First-principles data

Ba6Ga2NF in Fm-3m was studied in r²SCAN+rVV10, where its electron occupation of the 2p subshell per nitrogen atom equals 4.8, its barycentre of the filled part of the N 2p band referenced to the Fermi energy equals -2.11 eV, its electron occupation of the 2p subshell per fluorine atom equals 5.7 and its barycentre of the filled part of the F 2p band referenced to the Fermi energy equals -7.35 eV.

Ti4AsN3 in P63/mmc, #194 was studied in r²SCAN, where its electron occupation of the 2p subshell per nitrogen atom equals 4.2 and its barycentre of the filled part of the N 2p band referenced to the Fermi energy equals -5.45 eV.

mercurous nitrite in P21/c, #14 was studied in r²SCAN+rVV10, where its electron occupation of the 5d subshell per mercury atom equals 9.9, its occupied Hg 5d band center relative to the valence band maximum equals -5.34 eV, its electron occupation of the 2p subshell per nitrogen atom equals 2.5, its occupied N 2p band center relative to the valence band maximum equals -6.44 eV, its electron occupation of the 2p subshell per oxygen atom equals 4.5 and its occupied O 2p band center relative to the valence band maximum equals -4.55 eV.

Cr5Se6S2 in P-3m1 was studied in r²SCAN, where its electron occupation of the 3d subshell per chromium atom equals 4.8, its barycentre of the filled part of the Cr 3d band referenced to the Fermi energy equals -2.19 eV, its electron occupation of the 4p subshell per selenium atom equals 4.5, its barycentre of the filled part of the Se 4p band referenced to the Fermi energy equals -2.95 eV, its electron occupation of the 3p subshell per sulfur atom equals 4.6 and its barycentre of the filled part of the S 3p band referenced to the Fermi energy equals -2.55 eV.